First-principles data

Q: What does r2SCAN+rVV10 give for a freestanding (101)-oriented HfO2 thin film 12 cation layers thick, cut from the ferroelectric orthorhombic Pca2_1 phase (c as the polar axis, 1×2 slab, 1 O²⁻ removed from the negative side and placed on the positive side in each 73 Å² cell) (remark: not checked against measurements)?
A: The ECN of cation layer 7 from the P+ surface is 6.8, the ECN of cation layer 8 from the P+ surface is 6.8, the ECN of cation layer 9 from the P+ surface is 6.8, the ECN of cation layer 10 from the P+ surface is 6.8, the ECN of cation layer 11 from the P+ surface is 6.3 and the ECN of cation layer 12 from the P+ surface is 5.0.

Task: estimate the r2SCAN+rVV10//rev-vdW-DF2 result for CHNH2* → CNH2* + H* on Ir(111) (remark: not checked against measurements).
Answer: reaction energy relative to isolated adsorbed species, without coadsorbate interactions -0.26 eV

Task: estimate the PBEsol on HSE06 geometries result for the Ge–C complex (Ge_{Si}–C_{i}) in diamond cubic Si (charge +1, spin 1/2, about Cs symmetry, nucleus: Si with 1 C at 1.85 Å and 3 Si at 2.34 to 2.45 Å, 1.85 Å from the atom with the most spin) (remark: sensitive to the k-mesh; rough, as it's sensitive to the k-mesh; the isotropic part lacks core polarization).
Answer: isotropic part of the ²⁹Si hyperfine tensor 8.29 MHz and axial component b of the ²⁹Si hyperfine tensor (A∥ = a + 2b) 0.76 MHz

Task: estimate the HSE06 + transition-state theory with r2SCAN prefactors result for an O vacancy in amorphous In-Ga-Zn oxide (In:Ga:Zn = 5:1:3) (mean over samples) (remark: a learned potential made the glass; not checked against measurements).
Answer: E_a from an Arrhenius fit of the defect diffusivity over 100–400 °C, charge state +2 1.40 eV

Task: estimate the r²SCAN result for a Ga atom (bonded to 4 O; 2.78 Å from the defect) at an O vacancy holding one H (charge -1; as H on metal; the missing O was bonded to 3 In; nearest metals In at 1.9 Å, In at 1.9 Å, In at 2.0 Å, Zn at 2.9 Å and Ga at 3.5 Å) in amorphous InGaZnO4 quenched at 3 K/ps (remark: not checked against measurements; a learned potential made the glass; metals trap two of the electrons, and in HSE06 such forms are almost never as stable as charge +1; includes a lasting rearrangement of the glass; without the cell's charged background, about 0.2 eV higher per unit of positive charge; with the core hole its sign may differ).
Answer: initial-state Ga 1s binding energy relative to the average for gallium in the defect-free film 0.49 eV and Ga 1s binding energy shift in the initial-state approximation, relative to the same atom without the defect -0.15 eV

Q: What does r2SCAN with HSE06 band edges give for substitutional Mn on the Sn site (Mn_{Sn}) in rutile O2Sn (P42/mnm) (optimal growth conditions for doping, Mn at -4.02 eV and Sn at -3.41 eV on a chemical-potential scale where the pure elements are 0) (remark: not checked against measurements)?
A: The formation energy (charge 0, Fermi level at VBM) is 0.66 eV, the formation energy (charge -1, Fermi level at VBM) is 3.70 eV and the ΔH_f (E_F = E_VBM + E_g/2) is 0.66 eV.

Q: What does B2GP-PLYP-D3(BJ)//ωB97X-D3(BJ) give for the gas-phase dissociative ionization e⁻ + iPr-fmd → CH3CHNCHNCH(CH3)2⁺ + CH3 + 2 e⁻ (parent molecule: the neutral radical of the N,N'-diisopropylformamidinato ligand) (remark: not checked against measurements)?
A: The thermodynamic threshold energy at 0 K is 9.41 eV.

Task: estimate the scalar-relativistic r2SCAN result for an isolated pair of neutral Ne atoms (lowest electronic state found, head-on collision, by centre-of-mass energy) (remark: this method missed its lab check on noble gases' repulsion below 80 eV).
Answer: classical turning point at 1000 eV 0.3078 Å and classical turning point at 3000 eV 0.1763 Å

Task: estimate the RPBE on r2SCAN geometries result for interstitial Ag in amorphous Cu50Zr50 (initial guess: largest voids, structure relaxed, mean across sites) (remark: not checked against measurements; a learned potential made the glass; other atoms move most in some hops).
Answer: E_sol at the saddle point of the easiest hop, referenced to bulk Ag 1.41 eV

Q: What does HSE06 on r2SCAN+rVV10 geometries give for tetragonal (P42/nmc) Hf0.5Zr0.5O2 with Y on 6.25% of the cation sites, Ge on 3.12% of the cation sites and compensating vacancies on 1.56% of the O sites (stress-free, one quasi-random Zr15Hf14Y2GeO63 cell) (remark: the same calculation in r2SCAN+rVV10 missed its lab check)?
A: The energy referenced to the polar Pca21 structure is -5.4 meV per formula unit.

Q: What does LDA give for the P21/c monoclinic phase of ZrO2 with Y dopants on 6.25% of cation sites and Nb co-dopants on 6.25% (on a (001) polar-phase template at +2% epitaxial strain, in its own energetically favored orientation, one Zr28Y2Nb2O64 quasirandom configuration) (remark: not checked against measurements)?
A: The mean static relative permittivity at constant strain is 20.0, the static relative permittivity perpendicular to the film, strain fixed, long and twofold axes in-plane is 22.8, the ⟨ε_∞⟩ is 5.32, the smallest principal static relative permittivity, strain-clamped is 16.6, the intermediate principal static κ at fixed strain is 20.4 and the maximum principal value of the clamped static dielectric tensor (constant strain) is 22.9.

Q: What does RPBE give for Ru at the Σ5 (001) twist grain boundary in fcc Cu (one solute atom per 0.64 nm²) (remark: only its sign in r2SCAN was checked against measurements)?
A: The change in ideal work of separation per segregant atom, Rice-Wang thermodynamic model, segregant at its most favourable site on either fracture surface (negative if embrittling) is -0.08 eV.

Task: estimate the HSE06 on r2SCAN+rVV10 geometries result for a stack of α-In2Se3-type Ga2Se3 (fourfold side up), α-In2Se3-type Ga2Se3 (fourfold side down) and α-In2Se3-type Ga2Se3 (fourfold side down) (bottom to top) in AcBbA BaAcB AbBcA stacking (sites lettered from the bottom, anions in capitals) (remark: not checked against measurements).
Answer: layer-projected weight of the conduction band minimum (CBM) on layer 2 from the bottom 48 % and layer-projected weight of the conduction band minimum (CBM) on layer 3 from the bottom 2 %

Q: What does r2SCAN+rVV10 give for AlMe2Cl adsorbed on hydroxylated wurtzite ZnO(0001), with 5.6 bridging OH per nm² (molecularly adsorbed at 0.92 per nm²) (remark: not checked against measurements; the slab has an unscreened polarization field; counts from the monomer, though the vapour can be largely dimers; at best metastable, as a reacted form is lower in r2SCAN+rVV10; a bond of the surface opens)?
A: The binding energy to the surface (negative if bound) is -3.19 eV.

Q: What does PBEsol on rescaled r2SCAN geometries give for an unsupported (0001) film with a thickness of 2.35 nm, made of Ru (P63/mmc) (11-layer slab at 300 K, current in the [1-100] direction) (remark: not checked against measurements)?
A: The ballistic electrical conductance per unit transverse length is 45.2 G₀/nm, the ballistic conductance per unit cross-sectional area is 1.50 ×10¹⁵ S/m², the Sharvin conductance per unit area relative to the bulk value is 1.06 and the conductivity ratio σ/σ_bulk assuming equal, constant relaxation times is 0.931.

Q: What does LDA give for indium-doped wurtzite AlN (33.3% of cation sites) ((0001) film under +3% biaxial strain, one quasirandom Al32In16N48 supercell, lowest of the unconstrained polarization-reversal paths found, 48 f.u. reversed) (remark: not checked against measurements)?
A: The energy barrier for polarization reversal is 82.6 meV per formula unit.

Q: What does ωB97X-D3(BJ) give for gaseous Os(OH)⁺ (quintet, cation of: hydroxoosmium)?
A: The ZPVE is 0.325 eV.

Task: estimate the r²SCAN result for H interstitial in amorphous In-Ga-Zn-O (In:Ga:Zn = 1:3:6) (q = -1, hydroxyl with O–Ga = 1.96 Å and O–Zn = 2.11 Å, next O at 1.69 Å from H) (remark: a learned potential made the glass; this method's wavenumbers just missed their lab check).
Answer: calculated harmonic O-H stretch frequency 3364 cm^-1, d(O–H) 0.981 Å and net charge on H by Bader partitioning 0.61 e

Q: What does r2SCAN on HSE06 geometries give for a Ga-on-N antisite defect (Ga_{N}) in wurtzite GaN (P63mc) (charge +3, spin 1/2, about Cs symmetry, nucleus: Ga with 2 N at 2.13 Å and 3 Ga at 2.38 to 2.39 Å, part of the defect and with the most spin) (remark: this charge is never the stable one)?
A: The net spin within the atom's Voronoi cell is 0.315 electrons.

Task: estimate the HSE result for an O vacancy near the interface of amorphous SiO2 on amorphous InGaZnO4 (model 2) (1.2 Å into the amorphous InGaZnO4 from interface 1) (remark: one site in one model; one charge is only metastable; the defect moves or rebonds away from this site; a nearby site is lower; a lower structure may be missing; this method missed its lab check).
Answer: ε(+2/+1) − E_VBM, a-InGaZnO4 3.63 eV

Q: What does HSE give for Mo on C's site in C (Fd-3m) (remark: not converged with the cell's size; less sure for a partly filled d or f shell; the host's gap may be too narrow)?
A: The (0/-1) defect level above the top of the valence band is 4.01 eV and the (0/-1) defect level below the bottom of the conduction band is 1.29 eV.

Q: What does ωB97M-V//r2SCAN+rVV10 give for the reaction Al(NH3)2* + 3 F* → Al vacancy + AlF3(NH3)2(g) at a top Al atom (originally bonded to 3 O and 3 F) on fluorinated α-Al2O3(0001), with 15.3 F per nm² (1.37 nm² cell) (remark: not checked against measurements)?
A: The energy change on desorption of the etch product is 2.44 eV.

Task: estimate the r2SCAN+rVV10 result for the etch step (*O)3Si(CH3) + HF(g) → (*O)3SiF + CH4(g) (HF replacing CH3) on amorphous SiO2 with 4.1 × 10¹⁴ Si-CH3 groups/cm² (surface Si with pre-reaction bonds to O of 1.61, 1.64 and 1.66 Å and to C of 1.84 Å, of which the 1.84 Å one breaks, lateral cell area 1.45 nm²) (remark: one patch of a glass that a learned potential made; one site of one small amorphous model).
Answer: vacuum-aligned HOMO level of the starting slab -7.25 eV, position of the slab's lowest empty level prior to reaction, with the vacuum level set to zero -1.11 eV and dipole change Δμ per cell along the outward surface normal (TS minus starting surface) 0.19 e Å

Q: What does PBEsol + Boltzmann transport with a constant mean free path give for B2 LaTl (after r2SCAN structural relaxation) (remark: the same calculation in r2SCAN missed its lab check; the mean Hall coefficient's sign depends on the scattering that is assumed)?
A: The weak-field ordinary Hall coefficient at 295 K is -0.212 ×10⁻¹⁰ m³/C.